Simulation summary

r²SCAN+rVV10 gives KAgScBr6 (C2) a hole mass (along b) of 3.3 m_e, a hole mass (at 12° from the normal to the ab plane) of 12 m_e and a hole mass (at 12° from a) of 34 m_e.
r2SCAN predicts that tetragonal Cu2PrNaF8 (I422, No. 97) has a hole mass (in the ab plane) of 28 m_e.
r2SCAN predicts that monoclinic Sc2BiTl3S6 (C2/m, No. 12) has a hole mass (normal to the ab plane) of 0.22 m_e, a hole mass (along b) of 0.68 m_e and a hole mass (along a) of 0.70 m_e.
r²SCAN+rVV10 predicts that monoclinic C16H18O8Zn (C2, No. 5) has a hole mass (along b) of 2.5 m_e and a hole mass (along a) of 17 m_e.
r²SCAN+rVV10 predicts that monoclinic C7H5CuN4S (P21/c, No. 14) has a hole mass (along c) of 1.4 m_e and a hole mass (along b) of 17 m_e.
r2SCAN predicts that tetragonal PaAcSi2O8 (I-4m2, No. 119) has a hole mass (in the ab plane) of 1.0 m_e and a hole mass (along c) of 7.5 m_e.
r²SCAN+rVV10 predicts that monoclinic WKCsS4 (P21/m, No. 11) has a hole mass (along b) of 0.77 m_e and a hole mass (along a) of 1.1 m_e.
r2SCAN predicts that scheelite-type calcium selenate has a hole mass (in the ab plane) of 7.4 m_e and a hole mass (along c) of 8.2 m_e.
r²SCAN+rVV10 gives Th2CBr3 (C2/m) a hole mass (along b) of 0.58 m_e.
r²SCAN+rVV10 gives rhombohedral Nb6ZrCl18 (R-3, No. 148) a hole mass (in the ab plane) of 15 m_e and a hole mass (along c) of 6.4 m_e.
r²SCAN+rVV10 predicts that monoclinic C10H8Cl2CuN2 (C2/c, No. 15) has a hole mass (at 25° from [101]) of 2.4 m_e, a hole mass (along b) of 5.0 m_e and a hole mass (at 20° from [10−1]) of 39 m_e.
r2SCAN predicts that tetragonal Sr2HTeF (I-4m2, No. 119) has a hole mass (in the ab plane) of 0.44 m_e.
r²SCAN+rVV10 predicts that trigonal Cu2CeBaCl8 (P-3, No. 147) has a hole mass (along c) of 14 m_e.
r²SCAN+rVV10 predicts that orthorhombic VK3Te2Se2 (Fmm2, No. 42) has a hole mass (along b) of 0.45 m_e, a hole mass (along c) of 0.83 m_e and a hole mass (along a) of 2.2 m_e.
r²SCAN+rVV10 gives AgCd2InS4 (Cm) a hole mass (along b) of 0.33 m_e, a hole mass (along c) of 3.0 m_e and a hole mass (normal to the bc plane) of 27 m_e.
r²SCAN+rVV10 gives CsTl2AgBr4 (Cmcm) a hole mass (along c) of 0.71 m_e, a hole mass (along a) of 0.88 m_e and a hole mass (along b) of 1.9 m_e.
r²SCAN+rVV10 gives triclinic MnK2Se2S (P-1, No. 2) a hole mass (at 3° from [01−1]) of 3.0 m_e and a hole mass (at 6° from a) of 23 m_e.
r²SCAN+rVV10 gives CsPt2Se3 (R-3m) a hole mass (in the ab plane) of 1.5 m_e and a hole mass (along c) of 2.8 m_e.
r²SCAN+rVV10 predicts that triclinic Ag3CaCl6 (P-1, No. 2) has a hole mass (at 17° from [10−1]) of 4.0 m_e, a hole mass (at 14° from [111]) of 7.0 m_e and a hole mass (at 24° from the normal to the ac plane) of 28 m_e.
r2SCAN gives monoclinic Nb3BaO7N (Cm, No. 8) a hole mass (along b) of 0.79 m_e.
r2SCAN predicts that monoclinic CsSrN9 (C2/c, No. 15) has a hole mass (normal to the bc plane) of 3.2 m_e, a hole mass (along c) of 7.6 m_e and a hole mass (along b) of 9.7 m_e.
r²SCAN+rVV10 predicts that K2Ag2TiTe4 (C222) has a hole mass (along b) of 0.41 m_e, a hole mass (along c) of 0.90 m_e and a hole mass (along a) of 0.97 m_e.
r²SCAN+rVV10 predicts that monoclinic YRbGeSe3 (P21/m, No. 11) has a hole mass (along b) of 0.43 m_e, a hole mass (along [101]) of 1.1 m_e and a hole mass (at 14° from [10−1]) of 48 m_e.
r²SCAN+rVV10 gives tetragonal ordered RbBr0.8Cl0.2 (I4/mmm, No. 139) a hole mass (in the ab plane) of 2.2 m_e and a hole mass (along c) of 32 m_e.
r²SCAN+rVV10 gives monoclinic C8H17N5O5Zn (C2, No. 5) a hole mass (along b) of 3.1 m_e and a hole mass (at 16° from [10−1]) of 8.3 m_e.
r²SCAN+rVV10 predicts that tetragonal AlInBaTe4 (P4/nbm, No. 125) has a hole mass (in the ab plane) of 0.83 m_e and a hole mass (along c) of 1.1 m_e.
r²SCAN+U gives PbMgCoF6 (P-31c) a hole mass (in the ab plane) of 5.6 m_e and a hole mass (along c) of 3.3 m_e.
r²SCAN+rVV10 predicts that monoclinic TeSe4 (Cc, No. 9) has a hole mass (at 2° from c) of 0.36 m_e, a hole mass (along b) of 1.7 m_e and a hole mass (at 2° from the normal to the bc plane) of 18 m_e.
r2SCAN gives monoclinic Ag2Y2Se3S (Cm, No. 8) a hole mass (along b) of 0.55 m_e, a hole mass (at 30° from [101]) of 0.60 m_e and a hole mass (at 11° from [10−1]) of 0.65 m_e.
r²SCAN+rVV10 predicts that monoclinic Dy2PmCs3Te6 (C2/m, No. 12) has a hole mass (along a) of 0.38 m_e, a hole mass (along b) of 0.38 m_e and a hole mass (normal to the ab plane) of 2.6 m_e.
r²SCAN+rVV10 gives C6H13NO4 (P2/c) a hole mass (along c) of 0.73 m_e and a hole mass (along b) of 31 m_e.
r2SCAN gives monoclinic Ta2LaO5N (Pc, No. 7) a hole mass (at 15° from the normal to the bc plane) of 1.4 m_e, a hole mass (at 15° from c) of 4.0 m_e and a hole mass (along b) of 13 m_e.